Computed values

Calculations on SrGa2Al(001) (space group Pnma) (d_slab = 11.4 Å) with HISS yield an electron work function of 3.49 eV. With PBEsol, we obtain for Ca2YAu3(010) (space group Cmmm) (d_slab = 15.2 Å) an electron work function of 2.97 eV. Calculations on a P_Te center in a sheet of InGeTe3 (16.7% P substitution) with rSCAN (remark: doubtful) yield an electron work function of 5.56 eV. Calculations on Sc2Pt5Zn(100) (space group Pbam) (d_slab = 13.9 Å) with OFR2 yield an electron work function of 3.97 eV. Calculations on the (010) surface of Ta3Mo2Rh (space group Cmmm) (20.1 Å film) with PBEsol yield an electron work function of 4.86 eV. Calculations on VMoN2(11-20) (space group P-6m2) (d_slab = 4.2 Å) with r²SCAN yield an electron work function of 4.00 eV. With HSE06, we obtain for a P_S center (site 1 of 3) in a sheet of In2Ga2S3Te3 (1 out of 6) (remark: doubtful) an electron work function of 5.98 eV. Calculations on Y2Co2Zn(100) (space group Immm) (d_slab = 6.1 Å) with N12 yield an electron work function of 3.20 eV. Calculations on Rh3Ga2Al2(0001) (space group R-3m) (d_slab = 6.7 Å) with r²SCAN yield an electron work function of 4.63 eV. With rev-vdW-DF2, we obtain for Hf5Pd3(110) (space group P4/mmm) (d_slab = 11.4 Å) an electron work function of 4.08 eV. Calculations on Sc3RuPt2(110) (space group P4/mmm) (d_slab = 4.6 Å) with PBEsol yield an electron work function of 3.80 eV. Calculations on the (101) surface of Hf3Si2 (space group P4/mbm) (9.6 Å film) with r²SCAN+SOC yield an electron work function of 3.71 eV. Calculations on Mg2RhAu(110) (space group P4/mmm) (d_slab = 9.1 Å) with HISS+SOC yield an electron work function of 4.36 eV. Calculations on Fe6Ga(10-11) (space group R-3m) (d_slab = 10.2 Å) with PBEsol yield an electron work function of 4.05 eV. With r²SCAN+SOC, we obtain for RhCu5(010) (space group C2/m) (d_slab = 3.6 Å) an electron work function of 4.83 eV. Calculations on Sr2PdCuAs2(11-20) (space group P-6m2) (d_slab = 8.4 Å) with r²SCAN+rVV10 yield an electron work function of 3.76 eV.